Calculated properties

[PBE+U] potassium barium iron oxide (KBaFeO3) (space group No. 64): formation enthalpy = -2.22 eV atom⁻¹
[DFT-PBEsol] zirconium hafnium molybdenum silicide (ZrHfMo2Si4) (space group No. 25): formation enthalpy = -0.39 eV atom⁻¹
[DFT-PBEsol] titanium orthosilicate (TiSiO4) (space group No. 216), I-4 before relaxation: formation enthalpy = -2.96 eV atom⁻¹
[DFT-PBEsol] barium scandium niobium selenide (Ba2ScNbSe6) (space group No. 225): formation enthalpy = -1.45 eV atom⁻¹
[DFT-r2SCAN] TaTiIr2 (space group P4/mmm) (remark: doubtful: it includes the strain energy of another functional's geometry): formation enthalpy = -0.81 eV atom⁻¹
[DFT-r2SCAN] thallium gallium fluoride (TlGaF4) (space group No. 119): formation enthalpy = -2.50 eV atom⁻¹
[MACE-MPA-0 (machine-learned potential)] strontium tin titanium oxide (SrSnTi2O6) (space group No. 99) (remark: doubtful: it relaxed to a cell whose proportions differ from the given one's by over 8%): formation enthalpy = -2.85 eV atom⁻¹
[DFT-PBE] lutetium niobate (LuNbO4) (space group No. 115): formation enthalpy = -2.94 eV atom⁻¹
[MACE-MPA-0 (machine-learned potential)] cobalt palladium silicide (CoPd2Si6) (space group No. 71): formation enthalpy = -0.28 eV atom⁻¹
[DFT-PBE] PbSeTeZn (space group No. 160): formation enthalpy = -0.36 eV atom⁻¹
[DFT-PBEsol] ordered Ta0.4Nb0.6N (space group No. 166): formation enthalpy = -1.16 eV atom⁻¹
[DFT-PBEsol] CsGeBrI2 (space group Pmm2): formation enthalpy = -1.12 eV atom⁻¹
[DFT-PBE] tin tungsten oxide (SnWO5) (space group No. 107) (remark: doubtful: it includes the strain energy of another functional's geometry): formation enthalpy = -1.65 eV atom⁻¹
[DFT-PBE] ClILi6O2 (space group No. 123): formation enthalpy = -1.69 eV atom⁻¹
[PET-OMAD-S (machine-learned potential)] CuAu-ordered Ga2PAs (space group P-4m2): formation enthalpy = -0.35 eV atom⁻¹
[rSCAN] NiAgCu2 (space group P4/mmm) (remark: doubtful: it includes the strain energy of another functional's geometry): formation enthalpy = 0.17 eV atom⁻¹
[DFT-r2SCAN] intermetallic Fe3Ni2 (space group No. 71) (remark: doubtful: it includes the strain energy of another functional's geometry): formation enthalpy = -0.03 eV atom⁻¹
[vdW-DF-cx] TaMoAs2Cl2 (space group Cm) (remark: doubtful: it includes the strain energy of another functional's geometry): formation enthalpy = -0.47 eV atom⁻¹
[DFT (LDA)] CaSnTi2O6 (space group P4/mmm) (remark: doubtful: it includes the strain energy of another functional's geometry): formation enthalpy = -3.03 eV atom⁻¹
[DFT-r2SCAN] barium zirconium titanium oxide (Ba3ZrTi2O9) (space group No. 25): formation enthalpy = -3.51 eV atom⁻¹
[PET-OMat-S (machine-learned potential)] SbScSeTe2 (space group No. 8): formation enthalpy = -0.72 eV atom⁻¹
[DFT-PBEsol] GaGe2S5Sb (space group No. 156) (remark: doubtful: it includes the strain energy of another functional's geometry): formation enthalpy = -0.48 eV atom⁻¹
[BLYP] cubic scandium nitride: formation enthalpy = -1.96 eV atom⁻¹ [measured: formation enthalpy -1.474 eV/atom (single crystal, 298 K)]
[DFT-PBE] zinc-blende SiGe (space group F-43m): formation enthalpy = 0.03 eV atom⁻¹